First-principles data

InGa2AlAs4 (Pmm2)
functional: HSE06
theoretical lowest direct bandgap: 1.326 eV

ordered In0.2Ga0.8As (I-4m2), on the lattice of InGa4P5
functional: evGW@r²SCAN
theoretical lowest direct bandgap: 1.913 eV
measured: In0.2Ga0.8As (alloy, F-43m): band gap = 1.13 eV (film, 300 K, direct, epitaxial single crystal on (100) GaAs, n = 1e17 to 1e18 cm-3, electroreflectance)

Cs2AgBiCl6 double perovskite, -0.8% biaxial strain in the (001) plane
functional: PBE0
theoretical lowest direct bandgap: 4.530 eV

RbTaSe2 (P-6m2)
functional: HSE06
theoretical lowest direct bandgap: 1.255 eV
hole effective mass mh* harmonically averaged over directions: 0.544 m_0

K2RbBiF6 (R3), +2% biaxial strain in the (11-20) plane
functional: DD-RSH-CAM
theoretical lowest direct bandgap: 9.441 eV

BaBi2ZrO6 (R-3), at 4.5 GPa
functional: PBEsol
theoretical lowest direct bandgap: 2.553 eV

tetragonal PtS, -1.5% uniaxial strain along [100]
functional: r2SCAN
theoretical lowest direct bandgap: 0.716 eV
measured: PtS (tetragonal, B17, P42/mmc): band gap = 0.64 eV (polycrystal, thermal gap, p-type)

wurtzite Si0.5Ge0.5 (P63mc), at 6 GPa
functional: r2SCAN
theoretical lowest direct bandgap: 0.977 eV

Al7As5Sb2 (I-4m2)
functional: HSE06
theoretical lowest direct bandgap: 1.701 eV

AgC2N3 (Pnma), +2% biaxial strain in the (001) plane
functional: HLE17
theoretical lowest direct bandgap: 4.678 eV

CdZnSeTe (R3m), +0.8% biaxial strain in the (10-10) plane
functional: HSE06
theoretical lowest direct bandgap: 1.528 eV

In5Sb3Te3 (Pmm2)
functional: HSE06
theoretical lowest direct bandgap: 0.643 eV

Pb2Cd2SSe3 (Pm)
functional: HSE06
theoretical lowest direct bandgap: 1.032 eV

Te3SeO8 (C2)
functional: HSEsol
theoretical lowest direct bandgap: 4.238 eV

rock-salt CdS, +3% biaxial strain in the (111) plane, other dimensions held
functional: SCAN0
theoretical lowest direct bandgap: 3.161 eV
measured: unstrained CdS (hexagonal, P63mc): band gap = 2.42 eV

Ba2GaTaO6 (Fm-3m), on the lattice of Ba2InTaO6
functional: LC-ωPBE
theoretical lowest direct bandgap: 10.55 eV